Computed values

Formula, System, Theory, Remark, Result
V_O + N near the interface of a-HfO₂ on a-In₃GaZn₂O₈, "in the amorphous In₃GaZn₂O₈, 0.5 Å away from interface 2", HSE06, one site in one model, "total spin moment in charge state +2 1 μB; nearest-neighbour distance of the N atom (N–O), q = +2 1.356 Å; intrinsic atomic orbital charge, N atom, q = +2 -0.34 e; largest atomic Hirshfeld spin population, on N, charge state +2 0.60 μB"
an O vacancy near the interface of amorphous SiO2 on amorphous InGaZnO4 (model 2), "3.4 Å into the amorphous InGaZnO4 from interface 2, at a site bonded to 1 Ga + 1 In + 1 Zn", HSE06, one site in one model, "total spin moment in charge state +1 1 μB; minimum Ga-Zn distance across the vacancy (q = +1) 3.53 Å; largest atomic Hirshfeld spin population, on In, charge state +1 0.48 μB"
interstitial H near the interface of Al2O3 on GaN(0001), "5.1 Å into the GaN from interface 2, the N face, (000-1), of GaN against Al2O3, bonded to 1 N at charge +1, bonded to 3 Ga at charge -1", HSE06, one site in one model, "total spin moment in charge state -1 0.00 μB; nearest-neighbour distance of the H atom (H–Ga), q = -1 1.799 Å; intrinsic atomic orbital charge, H atom, q = -1 -0.24 e"
near-interfacial H_i defect in an a-HfO₂/a-InGaZnO₄ stack, "5.4 Å inside a-InGaZnO₄ from interface 2, O coordination number 1 (q = +1) and 1 (q = -1)", HSE06, one site in one model; its depth differs with its charge, "total spin moment in charge state +1 0.00 μB; nearest-neighbour distance of the H atom (H–O), q = +1 1.002 Å; intrinsic atomic orbital charge, H atom, q = +1 0.37 e"
interstitial hydrogen close to the interface of nitridated SiO₂ on the polar faces of 4H-SiC, "in amorphous SiO₂, 1.2 Å from interface 2 (nitrided SiO₂ on C-face 4H-SiC(0001̄)), bonded to 1 N for q = +1 and 1 C for q = -1", HSE06, one site in one model; its depth differs with its charge, "total spin moment in charge state +1 0.00 μB; nearest-neighbour distance of the H atom (H–N), q = +1 1.025 Å; intrinsic atomic orbital charge, H atom, q = +1 0.32 e"
O adatom (on S face) on free-standing Janus 2H-MoSSe monolayer, -, HSE06, "such sites, shapes and spins missed their lab check", total spin magnetisation (q = 0) 0.0 μB; shortest O–S interatomic distance at charge 0 1.46 Å; h_O above the outer atomic plane (q = 0) 1.38 Å; Bader charge of O for the defect in charge state 0 -1.25 e
interstitial H near the Si(110)/SiO₂ interface, "5.2 Å deep in the amorphous SiO₂ measured from interface #2, number of bonds: 1 to O for charge +1 e, 1 to Si for charge -1 e", HSE06, one site in one model, "total spin moment in charge state 0 1 μB; intrinsic atomic orbital charge, H atom, q = 0 0.00 e; largest atomic Hirshfeld spin population, on H, charge state 0 0.80 μB"
O vacancy in the vicinity of the a-InGa₃Zn₂O₈/a-HfO₂ interface, "a-HfO₂ side, 0.9 Å from interface 2, local coordination 2 Hf + 1 Zn", HSE06, one site in one model, total spin moment in charge state 0 0.00 μB; minimum Zn-Hf distance across the vacancy (q = 0) 2.94 Å
single O₂ molecule on a free-standing h-BN monolayer with a pore formed by removing one six-membered ring and passivating each of the 6 edge atoms with one H, at the transition state for permeation, rev-vdW-DF2 on r²SCAN+rVV10 geometries, the molecule can also react with the sheet, total spin magnetic moment 2 μB
Si vacancy near the pseudomorphic Si₀.₅Ge₀.₅/Si(001) interface, "at a depth of 0.7 Å in the Si₀.₅Ge₀.₅ from interface 1, with 2 Ge + 2 Si as nearest neighbors", HSE06, one site in one model, "total spin moment in charge state 0 0.00 μB; d_min(Si–Si) across the vacancy, q = 0 2.82 Å"
Re_Mo defect in a free-standing 2H-MoTe₂ monolayer, -, HSE06, "such sites, shapes and spins missed their lab check", total spin magnetisation (q = +1) 0.0 μB; shortest Re–Te interatomic distance at charge +1 2.68 Å; Bader charge of Re for the defect in charge state +1 0.12 e; total spin magnetisation (q = 0) 1 μB; shortest Re–Te interatomic distance at charge 0 2.64 Å; Bader charge of Re for the defect in charge state 0 0.16 e
vacant O site near the amorphous HfO₂/monolayer WSe₂ interface, "at a depth of 4.2 Å in amorphous HfO₂ from interface 2, 3-fold coordinated by Hf", HSE06+D3(BJ), one site in one model, "total spin moment in charge state +2 0.00 μB; d_min(Hf–Hf) across the vacancy, q = +2 3.57 Å"
near-interfacial H_i defect in an a-Al₂O₃/a-InGa₃Zn₂O₈ stack, "0.6 Å inside a-Al₂O₃ from interface 1, O coordination number 1 (q = +1) and 2 (q = -1)", HSE06, "one site in one model; the H stays a proton, with its electrons on the stack's own atoms", "total spin moment in charge state 0 1 μB; nearest-neighbour distance of the H atom (H–O), q = 0 1.016 Å; intrinsic atomic orbital charge, H atom, q = 0 0.36 e; largest atomic Hirshfeld spin population, on Ga, charge state 0 0.31 μB"
O vacancy near the interfaces of HfO₂ over SiO₂ on Si(110), "in amorphous HfO₂, 1.5 Å from the first SiO₂/HfO₂ interface (interface 2), site coordinated by 3 Hf", HSE06, one site in one model, "total spin moment in charge state +1 1 μB; d_min(Hf–Hf) across the vacancy, q = +1 3.21 Å; largest atomic Hirshfeld spin population, on Hf, charge state +1 0.32 μB"
S replacing one P atom in isolated phosphorene, -, HSE06, "such sites, shapes and spins missed their lab check", total spin magnetisation (q = -1) 0.0 μB; shortest S–P interatomic distance at charge -1 2.14 Å; Bader charge of S for the defect in charge state -1 -0.64 e
In adatom on freestanding monolayer 1T-SnS₂, -, HSE06, "a carrier spreads over the cell; such sites, shapes and spins missed their lab check", total spin magnetisation (q = 0) 1 μB; shortest In–S interatomic distance at charge 0 2.97 Å; h_In above the outer atomic plane (q = 0) 2.13 Å; Bader charge of In for the defect in charge state 0 0.72 e
V_O near the m-HfO₂(001)/a-SiO₂ interface, "at a depth of 4.6 Å in amorphous SiO₂ from interface 2, 2-fold coordinated by Si", HSE06, one site in one model, "total spin moment in charge state 0 0.00 μB; d_min(Si–Si) across the vacancy, q = 0 2.37 Å"
V_O+NH near the interface of amorphous HfO₂ on amorphous In₂O₃, "in the amorphous HfO₂, 5.4 Å away from interface 1", HSE06, one site in one model, "total spin moment in charge state +1 1 μB; largest atomic Hirshfeld spin population, on N, charge state +1 0.73 μB"
P adatom on free-standing monolayer 2H-WSe₂, -, HSE06, "the same atoms are lower as another defect; such sites, shapes and spins missed their lab check", total spin magnetisation (q = +1) 2 μB; shortest P–Se interatomic distance at charge +1 2.23 Å; h_P above the outer atomic plane (q = +1) 2.14 Å; Bader charge of P for the defect in charge state +1 0.34 e; total spin magnetisation (q = 0) 1 μB; shortest P–Se interatomic distance at charge 0 2.19 Å
an O vacancy near the interface of SiO2 on Si0.5Ge0.5(001) strained to Si, "0.7 Å into the amorphous SiO2 from interface 2, at a site bonded to 2 Si", HSE06, one site in one model, "total spin moment in charge state +2 0.00 μB; d_min(Si–Si) across the vacancy, q = +2 4.74 Å"
an O vacancy near the interface of amorphous Al2O3 on amorphous SiO2, "0.6 Å into the amorphous Al2O3 from interface 1, at a site bonded to 1 Al + 1 Si", HSE06, one site in one model, "total spin moment in charge state +1 1 μB; minimum Si-Al distance across the vacancy (q = +1) 3.27 Å; largest atomic Hirshfeld spin population, on Si, charge state +1 0.59 μB"
interstitial H near the interface of Si4O5N2 on Si(001), "4.3 Å into the amorphous Si4O5N2 from interface 1, bonded to 1 N at charge +1, bonded to 1 Si at charge -1", HSE06, one site in one model, "total spin moment in charge state -1 0.00 μB; nearest-neighbour distance of the H atom (H–Si), q = -1 1.495 Å; intrinsic atomic orbital charge, H atom, q = -1 -0.25 e"
free-standing pristine monolayer 1H-MoS2, in a periodic sheet of 81 atoms, r²SCAN+rVV10, -, total spin magnetic moment 0.00 μB; radius of the widest straight channel through the sheet (to the nuclei) 1.83 Å
Bi adatom on freestanding monolayer 1T-ZrS₂, -, HSE06, "the spin is unsure; such sites, shapes and spins missed their lab check", total spin magnetisation (q = +1) 0.0 μB